First-principles data

SevenNet-0 (machine-learned potential) run on Cr4YC4 [#87] finished: volume = 10.7 Å³/atom
MACE-MPA-0 (machine-learned potential) run on Zn5Hg3S5Se3 [#156], -0.5% (0001) biaxial strain finished: volume = 23.7 Å³/atom